Simulation summary

1. W2TiS2Se2Te2 (space group P3m1): r²SCAN+D3(BJ) ρ 7.563 g/cm^3, ⟨d_NN⟩ 2.580 Å, a-axis lattice constant 3.306 Å, unit cell dimension c 20.72 Å, ⟨d⟩ from the Ti site to its 6 NNs 2.773 Å